DFT results

Within r²SCAN+rVV10//rev-vdW-DF2, CF3/Ir(211) (remark: the same calculation in rev-vdW-DF2 missed its lab check) is found to have a formation energy relative to HF(g), CH4(g) and H2(g) of 1.62 eV. Within HSE06, a V_N–H complex near the Si(001)/Si3N4 interface (0.1 Å into the Si from interface 1) (remark: one site in one model; includes a wider rearrangement of the stack; not checked against measurements) is found to have a ΔE_rxn for passivation (ref. molecular H2, EF at Si midgap, neg. = exothermic) of -1.17 eV. Disorder due to antisite defects in intermetallic Ni5Al3 (Cmmm, orthorhombic) (long-range order parameter 0.76, where 1 is ordered and 0 random, atoms at rest, averaged over directions) was studied in r²SCAN + Kubo-Greenwood on PBEsol geometries (remark: not checked against measurements; a cell changed shape, which a film might not allow), where its residual (zero-temperature) resistivity equals 82.7 μΩ·cm. Within r2SCAN, GaAs (F-43m) at a substitutional Bi doping level of 6.9×10²⁰ cm⁻³ (As-site dopant fraction x = 3.12%) (periodic array of neutral dopants, at the undoped r2SCAN lattice, no spin-orbit coupling) (remark: not checked against measurements) is found to have a calculated undoped host band gap of 0.926 eV and a calculated energy gap between the highest occupied and lowest unoccupied bands of the doped cell on the k-point mesh of 0.859 eV. Within PBEsol on HSE06 geometries, N on Si's site next to Zn on Si's site in diamond cubic Si (Fd-3m) (charge 0, spin 1/2, about Cs symmetry, nucleus: Si with 4 Si at 2.36 to 2.38 Å, 2.36 Å from the atom with the most spin, mean of 2 alike) is found to have a spin-up minus spin-down electron count in the atom's Voronoi cell of 0.036 electrons. An In atom (bonded to 5 O; 3.67 Å from the defect) at an O vacancy holding two H (charge 0; as two H on metals; the missing O was bonded to 3 In and 1 Ga; nearest metals Ga at 1.8 Å, In at 2.3 Å, In at 2.7 Å, In at 2.7 Å and In at 3.4 Å) in In-Ga-Zn oxide (amorphous, 3:1:1 metal atomic ratio) was studied in r2SCAN (remark: not checked against measurements; a learned potential made the glass; with the core hole its sign may differ), where its initial-state contribution to the In 1s binding energy shift from the average over In atoms in the defect-free film equals 0.22 eV and its initial-state contribution to the In 1s binding energy shift, referenced to the same atom with no defect present equals 0.10 eV. Within r2SCAN, interstitial hydrogen near the interface between amorphous HfO2 and the underlying amorphous In2O3 (0.9 Å into the amorphous HfO2 from interface 2, bonded to 1 O at charge +1, bonded to 2 In at charge -1) (remark: one site in one model; shallow levels aren't counted) is found to have an equilibrium charge state over the entire bandgap of amorphous In2O3 of 1 e. The band of the bend of OH bonded to Hf and Zr (the 2nd highest in wavenumber of 3 such; one mode per cell) at the reacting site after the step O-H* + HfCl4 → O-HfCl3* + HCl on hydroxylated monoclinic ZrO2(-111), with 4.5 bridging OH per nm² (1.3 nm² cell) was studied in r²SCAN+rVV10 (remark: such values missed their lab check in r2SCAN+rVV10; the product may have lower forms; less sure, as it couples to atoms that were held), where its harmonic frequency ω equals 597 1/cm. The Be_Si defect in 4H-silicon carbide (P63mc, hexagonal) (in its lowest form at each charge) was studied in HSE06 (remark: the spin is unsure; not checked against measurements), where its ΔEf (q = 0) at a hydrostatic volume change ΔV/V0 = -1.5% equals -13 meV, its ΔEf (q = 0) at a hydrostatic volume change ΔV/V0 = +1.5% equals 4 meV, its change in defect formation energy at -2% biaxial strain in the (001) plane for charge state 0 equals -198 meV, its change in defect formation energy at +2% biaxial strain in the (001) plane for charge state 0 equals 8 meV, its ΔE_form (-1% strain, uniaxial stress ∥ [100], q = 0, most stable orientation) equals -42 meV and its ΔE_form (+1% strain, uniaxial stress ∥ [100], q = 0, most stable orientation) equals 4 meV. An In atom (bonded to 6 O; 3.84 Å from the defect) at an O vacancy (charge 0; the missing O was bonded to 3 In; nearest metals In at 1.3 Å, In at 1.9 Å, In at 2.5 Å, In at 3.6 Å and In at 3.6 Å) in amorphous In-Ga-Zn oxide (In:Ga:Zn = 10:1:1) was studied in r2SCAN (remark: such values missed their lab check, which had only other elements; a learned potential made the glass; includes a lasting rearrangement of the glass), where its ¹¹⁵In C_Q equals 234 MHz and its ηQ equals 0.69. An O atom (bonded to C and Sn; one of 4 alike) of gaseous tetrakis(tert-butoxo)tin (Sn(OtBu)4) (isolated molecule) was studied in r²SCAN ΔSCF on r²SCAN+rVV10 geometries, where its EB(O 1s) (E_vac = 0, calibrated to one experimental line) equals 536.43 eV, its O 1s binding energy shift relative to O bonded to 2 H in gas-phase H2O equals -3.47 eV, its O 1s CLS in the initial-state approximation, relative to O bonded to 2 H in an isolated H2O molecule equals -0.55 eV and its screening contribution to the O 1s binding energy shift with respect to O bound to 2 H atoms in gaseous H2O equals -2.92 eV. Within ωB97M-V//ωB97X-D3(BJ), the gas-phase ion-pair formation e⁻ + Hf(NMe2)3(OMe) → Hf(NMe2)2(OMe)⁺ + NMe2⁻ + e⁻ (remark: not checked against measurements) is found to have a thermochemical threshold at 0 K of 9.08 eV. Within ωB97X-D3(BJ), the pre-reactive complex of MoO2I2 and NH3 in their gas-phase addition to form Mo(NH2O)(OH)I2 (singlet) is found to have an entropy relative to the separated reactants at 298 K and 1 bar of -144.8 J/(mol K), a d(Mo–N) of the additional bond between the reactants of 2.28 Å, a Mayer bond order for the additional inter-reactant Mo-N bond of 0.44 and a total Hirshfeld charge of the reactant 1 fragment of -0.27 e. Within transition-state theory on r²SCAN+rVV10, the reaction C3H7Cl2OSi* + H* → C3H8Cl2OSi at a full inhibitor layer of trichloro(propyl)silane (bound by Si(nPr)Cl3 + H* → SiC3H7Cl2* + HCl; 2.5 per nm²) on non-crystalline HfO2 with 6.7 surface OH groups per square nanometer (1.19 nm² cell) (remark: this method missed its lab check on layers' densities and losses; one patch of a glass that a learned potential made) is found to have an Arrhenius Ea of the forward reaction at 250 °C of 1.05 eV, a forward log10 A (A in s⁻¹, 250 °C) of 12.6, a base-10 logarithm of the forward rate constant in s⁻¹ at 250 °C of 2.5, a log kb (base 10, backward reaction, s⁻¹) at 250 °C of 12.9, an Arrhenius activation energy of the gaseous product's desorption step, 250 °C of 1.44 eV and a log10 of the attempt frequency for desorption of the volatile product in s⁻¹ at 250 °C of 18.9. A C atom (in C3H7Cl3MoO; bonded to 3 H and C; one of 2 alike) of the adsorbed product of the step O-MoCl4* + iPrOH → O-MoCl3(OiPr)* + HCl (earlier: MoCl5 binds at O-H and loses Cl as HCl) on α-cristobalite SiO2(101) with 4.9 single silanols per nm² (coverage 0.61 per nm²) was studied in r²SCAN ΔSCF on r²SCAN+rVV10 geometries (remark: its lab check passed, but had no case like this; the product may have lower forms), where its C 1s BE (vs. E_vac of the adsorbate-free surface, one-point calibration to experiment) equals 290.45 eV. Within HSE06, the Zr_Ga defect in ordered Ga0.125Al0.875N (Cm, monoclinic) (an ordered alloy) (remark: less sure for a partly filled d or f shell; a lower state may be missing; the host's gap may be too narrow; this method missed its lab check) is found to have a (+/0) thermodynamic transition level above the valence band edge of 4.55 eV and a (+/0) thermodynamic transition level below the conduction band edge of 0.68 eV. Within CCSD(T)//PBE0-D3(BJ), the gas-phase reaction SiH3(NMe2) → SiH(NMe2) + H2 (remark: the same calculation in ωB97M-V missed its lab check) is found to have a single-step enthalpy barrier at 298 K of 256.2 kJ mol⁻¹. V_Al on the Ca-terminated C15 Al2Ca(100) surface (ideal cut, lowest-energy termination) was studied in RPBE (remark: not checked against measurements; its lowest form is Ca vacancy plus Ca on Al's site; this ideal face wouldn't be stable in equilibrium), where its E_form^eff (T = 300 °C, vs. bulk crystal at exact stoichiometry) equals 0.31 eV. Within rev-vdW-DF2, the Si-terminated IrSi(011) slab with Ti substituted at one Si site 2.7 Å below the surface (axes b < a < c) (remark: this method missed its lab check on pure metals; reference state: a whole plane shifted sideways, so it may depend on the slab's size) is found to have a seg. energy (ref. like site at depth 4.5 Å, negative favors this site) of -0.38 eV. Within r²SCAN+rVV10, the reaction H2(g) + C2H5* → H* + C2H6(g) (exchange with a surface group; the molecule's H atom bonds to the surface group's C atom, and the rest of the molecule stays on the surface) at a surface Ga atom on H-passivated GaN(0001), except at the reaction site (H on three top atoms in four, a neighbouring Ga bears H, 1.05 nm² cell) is found to have a zero-point vibrational energy (ZPVE) correction to the barrier height, measured from the adsorbed state of 0.02 eV, a zero-point energy correction to the transition-state energy relative to the separated reactants of 0.10 eV, a zero-point vibrational contribution to ΔE_ads in the pre-reaction state of 0.08 eV and a zero-point vibrational contribution to the energy of reaction, from isolated reactants to isolated products of 0.18 eV. Within transition-state theory on r²SCAN+rVV10 (no better than guessing on published processes), the initial uptake of HfCl4 with no inhibitor on bare Cu(111) versus bare amorphous Al2O3 (precursor at 10 Pa) (remark: this method missed its lab check on sticking probabilities; first steps on ideal surfaces, not a film's selectivity; one patch of a glass that a learned potential made; the limits are for a further step that takes 1 s or no time; this approach missed its lab check on selectivity; uptake on bare Al2O3 may be too high) is found to have a lower limit of log10 of the uptake rate on Cu(111) over that on bare Al2O3 (150 °C) of -3.0, a lower limit of log10 of the uptake rate on Cu(111) over that on bare Al2O3 (250 °C) of -5.5, a lower limit of log10 of the uptake rate on Cu(111) over that on bare Al2O3 (350 °C) of -7.2, a upper limit of log10 of the uptake rate on Cu(111) over that on bare Al2O3 (150 °C) of 0.0, a upper limit of log10 of the uptake rate on Cu(111) over that on bare Al2O3 (250 °C) of 0.0 and a upper limit of log10 of the uptake rate on Cu(111) over that on bare Al2O3 (350 °C) of 0.0. Within CCSD(T)//ωB97X-D3(BJ), the reaction RhBr(CO)2(g) + e⁻ → Rh(CO)2⁺(g) + Br(g) + 2e⁻ (remark: not checked against measurements; a ground state's spin is unsure) is found to have a thermochemical threshold at 0 K of 11.03 eV. Within HSE06+D3(BJ)//r²SCAN+rVV10, a 2-atom Ir nanocluster on a single-layer 1T-HfS2 nanosheet (lowest form found, including any reaction with the surface) (remark: the same calculation in r2SCAN+rVV10 missed its lab check; it reacts with the surface, and a lower structure may well be missing) is found to have a per-atom dissociation energy of the supported cluster into isolated adatoms of 1.13 eV and an Eb/n relative to isolated gas-phase atoms (positive = bound) of 5.87 eV. the Ru(0001) surface reaction step RuCl2(CO)3(s) + Zn(C2H5)(s) → Zn(C2H5)Cl(s) + RuCl(CO)3(s), with (s) denoting an adsorbed surface species was studied in harmonic transition-state theory on r²SCAN+rVV10//rev-vdW-DF2 (remark: the same calculation in rev-vdW-DF2 missed its lab check on barriers; only an estimate, as no saddle converged; a reactant or product has no intact minimum), where its log10 k_fwd (s⁻¹ per site, unit coverages) at 200 °C equals 3.3, its log10 k_fwd (s⁻¹ per site, unit coverages) at 300 °C equals 4.9 and its log10 k_fwd (s⁻¹ per site, unit coverages) at 400 °C equals 5.9. Within scalar-relativistic LDA, an isolated neutral S–Bi atom pair (lowest electronic state found, relative to the separate atoms) (remark: not checked against measurements) is found to have an interaction energy ΔE_int at 0.3 Å of 7792.2 eV, an interaction energy ΔE_int at 0.35 Å of 5268.4 eV, an interaction energy ΔE_int at 0.4 Å of 3672.2 eV, an interaction energy ΔE_int at 0.45 Å of 2620.5 eV, an interaction energy ΔE_int at 0.5 Å of 1915.8 eV and an interaction energy ΔE_int at 0.6 Å of 1095.6 eV. Within scalar-relativistic ωB97M-V, an isolated neutral Na–Re atom pair (lowest electronic state found, head-on collision, by centre-of-mass energy) (remark: not checked against measurements; lacks spin-orbit coupling, which matters here) is found to have a r_min at 1 eV of 2.232 Å, a r_min at 3 eV of 1.939 Å, a r_min at 10 eV of 1.579 Å, a r_min at 30 eV of 1.287 Å and a r_min at 100 eV of 0.993 Å. P42/nmc ZrO2 containing 6.25 cation% La, 6.25 cation% Y and compensating vacancies on 3.12% of O sites (stress-free, one quasi-random Zr28La2Y2O62 cell) was studied in HSE06 on r²SCAN+rVV10 geometries (remark: not checked against measurements), where its calculated VBM–CBM gap (counting any defect levels) equals 5.53 eV. The reaction Zr* + NH3(g) → Zr(NH3)* at a top Zr atom (originally bonded to 6 F) on beta-ZrF4 (-111) (1.80 nm² cell) was studied in rev-vdW-DF2//r²SCAN+rVV10 (remark: not checked against measurements; a state may be metastable), where its energy of reaction for ligand uptake equals -1.09 eV. A surface O atom (bonded to H and 2 Al, and to Hf of the adsorbate; donating 2 H bonds to O; level with the adsorbate-free surface's top heavy atom; one of 3 alike) beside intact adsorbed HfBr4 on hydroxylated α-Al2O3(0001) slab carrying 15.3 bridging OH groups per square nanometer of surface (coverage 0.73 per nm²) was studied in r²SCAN+rVV10, where its d_O-H equals 0.99 Å, its shortest O-Al bond distance equals 1.91 Å, its distance from O to its farthest bonded Al neighbor equals 2.01 Å, its r(O_surf–Hf_ads) equals 2.25 Å and its shortest donated H···O hydrogen-bond length equals 2.01 Å. Within HSE06-D3(BJ)//r²SCAN+rVV10, the reaction Zn(OCH3)* + Cl* → Zn vacancy + ZnCl(OCH3)(g) at a top Zn atom (originally bonded to 4 Cl) on (100)-oriented δ-ZnCl2 surface (1.82 nm² cell) (remark: not checked against measurements) is found to have an E_des of the etch product of 3.04 eV. Within LC-ωPBE-D3(BJ)/SMD//B3LYP-D4, the cleavage of the Ge-H bond in GeH(GeH3)2-H (Ge cluster model) by aqueous HF2⁻ (1 further explicit water, etchant at 1 mol/L, direct path with no adduct) (remark: this method missed its lab check; with so few waters the separated reactants lie too high, so the etchant seems too reactive; ωB97M-V's barriers for Ge and SiGe are far above those from measured etch rates) is found to have a free energy of activation ΔG_act (25 °C, max. rise from reactants or any prior minimum) of 142.9 kJ mol⁻¹ and a log10(k_Eyring/s⁻¹) per bond at 25 °C with 1 mol/L etchant of -12.2. Within r²SCAN+rVV10, selenium adatom on free-standing single-layer 1T-SnSe2 (remark: not checked against measurements) is found to have an energy of formation when neutral, from solid selenium of 0.90 eV, a defect formation energy in the neutral charge state, Sn-rich limit of 1.46 eV and a defect formation energy in the neutral charge state, Se-rich limit of 0.90 eV.